Crystal; Space group; System; Theory; Result
monoclinic Cu2HgSSe3Sn; Cm; -; DFT-r2SCAN; "electric field gradient (EFG) Vzz at sulfur nuclei 9.00 ×10²¹ V/m²; asymmetry parameter of the electric field gradient at S 0.52; magnitude of CQ(S) 15.1 MHz; highest ν_NQR(S) 7.88 MHz"
monoclinic Ca2LiNpSe4; P2/m; -; r2SCAN+rVV10; "unsigned on-site spin magnetic moment (Np, w/ SOC) 3.57 Bohr magnetons; total spin magnetic moment with spin-orbit coupling 3.88 μB per formula unit"
tetragonal AlLa2Pd4Zn3; P-4m2; -; DFT-r2SCAN; "interband part of Im ε(ω) at a photon energy of 0.5 eV 105; interband part of Im ε(ω) at a photon energy of 0.75 eV 57; interband part of Im ε(ω) at a photon energy of 1 eV 38; interband part of Im ε(ω) at a photon energy of 1.25 eV 23; interband part of Im ε(ω) at a photon energy of 1.5 eV 19; interband part of Im ε(ω) at a photon energy of 2 eV 13"
rhombohedral AsSn2Te; R-3m; 119Sn Mössbauer parameters; r2SCAN+rVV10; "Sn isomer shift relative to CaSnO3 or SnO2 2.94 mm/s; Sn quadrupole splitting -0.11 mm/s; electric field gradient (EFG) Vzz at tin nuclei 1.35 ×10²¹ V/m²; asymmetry parameter of the electric field gradient at Sn 0.00"
orthorhombic AgCsHgSe2; Cmme; -; r2SCAN+rVV10; "E_hull 33 meV atom⁻¹; E_coh 2.65 eV atom⁻¹; ρ 6.55 g cm⁻³; DFT+SOC formation energy -0.636 eV atom⁻¹"
tetragonal Ba4SnTe5; I4; -; r2SCAN+rVV10; electron effective mass 0.43 m₀
triclinic Cl6HPa; P-1; -; r2SCAN+rVV10; energy separation between the two highest valence bands 0.18 eV
CoIr2; Immm; -; DFT-r2SCAN; "C44 200 GPa; C55 119 GPa; C66 213 GPa"
monoclinic La8Rh2Ru; C2/m; -; DFT-r2SCAN; E_form -0.38 eV atom⁻¹
monoclinic AsPdSe4; P2/m; -; r2SCAN+rVV10; "reflectivity at 450 nm 44 %; reflectivity at 550 nm 48 %; reflectivity at 633 nm 47 %; reflectivity at 650 nm 46 %"
monoclinic Cl6Hg3Se2U; C2/m; -; r2SCAN+rVV10; "E_hull 56 meV atom⁻¹; E_coh 3.00 eV atom⁻¹; ρ 5.84 g cm⁻³; DFT+SOC formation energy -1.206 eV atom⁻¹"
Mg2SnSiP4; I-4; -; DFT-r2SCAN; "Pugh ratio (K/G) 2.10; longitudinal wave velocity 6.30 km s⁻¹; transverse elastic wave velocity vt 3.40 km s⁻¹; vm 3.79 km s⁻¹; ΘD 398 K; minimum lattice thermal conductivity κ_min 0.90 W/m-K"